Calculated properties

Within mBJ, Au at the Mg position (Au_Mg) in MgBaF₄ (Cmcm, #63) (on 1 of 4 sublattice sites) is found to have a calculated gap between filled and empty levels of 2.366 eV.
Within HSE06 hybrid DFT, V substituting for Si (site 4 of 4) in SiO2 (C2) (5% V) is found to have a calculated gap between filled and empty levels of 2.925 eV, a net spin moment of the cell of 1 μB and a largest spin moment on one atom of 0.721 μB.
Within HSE06 hybrid DFT, a neutral As-on-Ga antisite (site 1 of 2) in In3Ga2AlAs6 (Pm) (24-atom cell) is found to have a calculated gap between filled and empty levels of 0.000 eV.
Within BEEF-vdW, a neutral Mn vacancy (V_Mn) (site 2 of 2) in Mn₂MgP₂O₈F₂ (P1, #1) (30-site supercell) is found to have a calculated gap between filled and empty levels of 0.364 eV.
Within HSE06 hybrid DFT, SnSi6C (P1) is found to have a calculated gap between filled and empty levels of 0.083 eV.
Within HSE06 hybrid DFT, a neutral Sb vacancy (V_Sb) (site 2 of 3) in Ga₇P₄Sb₃ (Cm, #8) (42-site supercell) is found to have a calculated gap between filled and empty levels of 0.000 eV and a largest spin moment on one atom of 0.098 μB.
Te at the Se position (Te_Se) (next to 2 Cd and 4 Mg) in Cd₄Mg₂S₃Se₃ (P2/m, #10) (on 1 of 6 sublattice sites) was studied in PBEsol+D3(BJ) (remark: doubtful: the k-points may have missed a band edge, or a crossing of bands), where its calculated gap between filled and empty levels equals 0.075 eV.
A neutral P vacancy (V_P) (site 3 of 5) in Al₆In₂P₅As₃ (P3m1, #156) (48-site supercell) was studied in r²SCAN+rVV10, where its calculated gap between filled and empty levels equals 0.000 eV.
Within HSE06 hybrid DFT, a neutral Cd vacancy (V_Cd) (site 2 of 2) in HgCd₂Se₃ (R3, #146) (24-site supercell) is found to have a calculated gap between filled and empty levels of 0.000 eV.
A neutral N vacancy (V_N) (site 2 of 3) in Al₂Ga₃ScN₆ (P-4m2, #115) (48-site supercell) was studied in HSE06 hybrid DFT, where its calculated gap between filled and empty levels equals 0.000 eV.
Sb substituting for S in AgCuCdSiS4 (I-4) (1 in 16) was studied in HSE06 hybrid DFT, where its calculated gap between filled and empty levels equals 0.000 eV.
Re at the Ru position (Re_Ru) (next to 5 As and 1 P) in Ru₂As₃P (Pm, #6) (on 1 of 8 sublattice sites) was studied in HSE06 hybrid DFT, where its calculated gap between filled and empty levels equals 0.279 eV, its net spin moment of the cell equals 1 μB and its largest spin moment on one atom equals 0.645 μB.
Within HSE12, Sr substituting for Ba (10-fold site) in Ba3VO5 (I4/mcm) (1 in 12) is found to have a calculated gap between filled and empty levels of 3.081 eV, a net spin moment of the cell of 4 μB and a largest spin moment on one atom of 0.914 μB.
Mn at the vanadium position (Mn_V) in VNbO₅ (Pnma, #62) (on 1 of 4 sublattice sites) was studied in DFT-LDA, where its calculated gap between filled and empty levels equals 0.378 eV.
Within r²SCAN+rVV10, Bi at the Si position (Bi_Si) in InSiTe₃ (P-31m, #162) (on 1 of 6 sublattice sites) is found to have a calculated gap between filled and empty levels of 0.000 eV.
Cr at the Si position (Cr_Si) in wurtz-stannite Cu₂MgSiS₄ (on 1 of 4 sublattice sites) was studied in HSE06 hybrid DFT, where its calculated gap between filled and empty levels equals 1.285 eV, its net spin moment of the cell equals 2 μB and its largest spin moment on one atom equals 2.502 μB.
Within HSE06 hybrid DFT, Fe₆Li₆Cs₆AsS₁₁ (P1, #1) is found to have a calculated gap between filled and empty levels of 1.157 eV and a largest spin moment on one atom of 3.619 μB.
Ga at the Hg position (Ga_Hg) (4-fold site) in Cs₂H₂Hg₃OI₈ (P1, #1) (on 1 of 6 sublattice sites) was studied in HSE06 hybrid DFT, where its calculated gap between filled and empty levels equals 0.000 eV.
Within MVS, Se at the Mg position (Se_Mg) in MgB₄ (Pnma, #62) (on 1 of 8 sublattice sites) is found to have a calculated gap between filled and empty levels of 0.000 eV.
Within HISS, Sb at the S position (Sb_S) in SO₃ (P2₁/c, #14) (on 1 of 8 sublattice sites) is found to have a calculated gap between filled and empty levels of 3.541 eV, a net spin moment of the cell of 1 μB and a largest spin moment on one atom of 0.861 μB.
Within DD-r²SCANH, Cd2AlBiO6 (R3) is found to have a calculated gap between filled and empty levels of 2.820 eV.
Within r²SCAN+D3(BJ)-ATM, Sb at the Se position (Sb_Se) (site 3 of 4) in SnZrHf₂Se₈ (P2/m, #10) (on 1 of 16 sublattice sites) is found to have a calculated gap between filled and empty levels of 0.000 eV.
Ge at the As position (Ge_As) (site 1 of 2) in Ga₄As₃Bi (C2, #5) (on 1 of 18 sublattice sites) was studied in DFT-LDA, where its calculated gap between filled and empty levels equals 0.000 eV.
Within HSE06 hybrid DFT, Br substituting for Se (site 2 of 5) in Cd4Zn2Se5Te (P3m1) (1 in 15) is found to have a calculated gap between filled and empty levels of 0.000 eV.
Within r²SCAN+D3(BJ)-ATM, Ga₅In₃As₇Sb (P1, #1) is found to have a calculated gap between filled and empty levels of 0.000 eV.
Ge at the As position (Ge_As) (site 2 of 3) in Ga₈PAs₅Sb₂ (Pmm2, #25) (on 1 of 10 sublattice sites) was studied in DFT-LDA, where its calculated gap between filled and empty levels equals 0.000 eV.
Within HSE06 hybrid DFT, a neutral Sn interstitial in SnSi2 (P2/m) (24-atom cell) is found to have a calculated gap between filled and empty levels of 0.000 eV.
A neutral Cs interstitial in CsTiTe2 (C2/c) (32-atom cell) was studied in DFT-LDA, where its calculated gap between filled and empty levels equals 0.000 eV.
Within r²SCAN+rVV10, Cr at the Ti position (Cr_Ti) in geikielite (TiMgO₃) (R-3, #148) (on 1 of 8 sublattice sites) is found to have a calculated gap between filled and empty levels of 0.794 eV.
Sb at the Ge position (Sb_Ge) in GeSi₃ (Pmm2, #25) (on 1 of 8 sublattice sites) was studied in WC, where its calculated gap between filled and empty levels equals 0.000 eV.
A neutral Ge vacancy (site 2 of 2) in La8PtGe5 (I-4) (28-atom cell) was studied in HISS+SOC (remark: doubtful), where its calculated gap between filled and empty levels equals 0.142 eV.
Within HSE06 hybrid DFT, Bi substituting for Sn in In2SnTeO8 (Cmmm) (1 in 4) is found to have a calculated gap between filled and empty levels of 0.000 eV.